{"compound": "hexagonal Pt6CaB2(10-11)", "space_group": "P6/mmm", "system": "3.6 Å film", "method": "r2SCAN meta-GGA", "vacuum work function [eV]": 4.9}
{"compound": "orthorhombic Au3Sc(001)", "space_group": "Pmmn", "system": "14.9 Å film", "method": "r2SCAN meta-GGA", "calculated band gap [eV]": 0.0}
{"compound": "tetragonal AlSc2Si2", "space_group": "P4/mbm", "system": "Cd dopant on an Al site (Cd_Al), 1 in 6", "method": "r²SCAN+SOC", "substitutional energy [eV]": 0.4}
{"compound": "monoclinic InSb3Se2Te4", "space_group": "Pm", "method": "HSEsol", "calculated band gap [eV]": 0.6}